Simulation summary

crystal; symmetry; case; functional; result
cubic zinc telluride; -; Cl_Te–N_Te pair; HSE06; pairing energy ((Cl_Te–N_Te)^0 formed from Cl_Te^+1 + N_Te^-1, positive means attraction) 0.54 eV
CuInSiTe4; I-4; (001) surface, ending in half a plane of Si over 2 Te, from the bulk band edges; HSE06; ionization potential 5.55 eV